Al3As2Sb (#156), neutral Al self-interstitial (Al_i), 48-atom supercell, referenced to the pure elements by MACE-MPA-0 (machine-learned potential) → formation enthalpy 1.57 eV
WSSe, neutral S-site vacancy (V_S) in a sheet, 36-atom supercell, referenced to the pure elements by SevenNet-l3i5 (machine-learned potential) → formation enthalpy 2.59 eV
GeSi5N8 (#166), neutral Si-site vacancy (V_Si) (4-fold site), 28-atom supercell, referenced to the pure elements by RPBE (remark: doubtful: it includes the strain energy of another functional's geometry) → formation enthalpy 9.35 eV
antimony telluride (Sb2Te3), neutral Te-on-Sb antisite defect (Te_Sb) in a sheet, Te-rich case, periodic cell with 35 atoms by PBE → formation enthalpy 0.78 eV